Computed values

rock-salt NaH (0 0 1) surface, film 16.8 angstroms in thickness by HSE06@PBE → electron affinity 0.82 eV
SnPbO2, two-dimensional structure by r2SCAN+rVV10 → electron affinity 1.97 eV
Sr2HfZrO6 [P21/c], (001) surface, 8.8 Å film by DFT (PBE) → electron affinity 2.18 eV
Cd4As2S (11-20) surface [P3m1], film 8.9 angstroms in thickness by DFT (PBEsol) → electron affinity 4.27 eV
SnBiSbTe4, two-dimensional structure by DFT (PBE) → electron affinity 4.34 eV
ScBi2SbTe6 [Cm], two-dimensional structure, 2-layer-thick film by SCAN (remark: doubtful) → electron affinity 4.01 eV
Pb2SSe [Pmn21], (100) surface, 8.6 Å film by rSCAN → electron affinity 3.46 eV
TiGeO4 (0 1 0) surface [Cmmm], film 6.4 angstroms in thickness by LDA+U → electron affinity 5.93 eV
Ga2AlAs3 (1 0 0) surface [I-4m2], film 6.1 angstroms in thickness by LAK → electron affinity 4.66 eV
Li4PCl (11-20) surface [R-3m], film 8.4 angstroms in thickness by DFT (PBEsol) → electron affinity 2.63 eV
ferroelectric LiTaO3 (11-20) surface, film 7.7 angstroms in thickness by r2SCAN meta-GGA → electron affinity 3.72 eV
CaAgAs (11-20) surface [P63/mmc], film 6.6 angstroms in thickness by r2SCAN meta-GGA → electron affinity 4.18 eV